Simulation summary

Within r2SCAN+rVV10, the reaction Ge2H6(g) → GeH3* + GeH3* (dissociative adsorption; the two halves go to facing atoms of two dimer rows) at whichever two nearby dimer atoms give the lowest path (bare Si and bare Si) on clean Si(001)-2×1, strained by −3.0% in its plane (2.22 nm² cell) is found to have a distance between Ge and Si at the transition state, the shorter of two bonds the reaction forms of 2.81 Å, a TS bond distance Ge-Si, longer of the two bonds formed in the reaction of 3.00 Å, a d(Ge–Ge) at the TS (bond cleaved) of 2.58 Å and a lower bound on the magnitude of the imaginary frequency at the transition state of 119 cm⁻¹.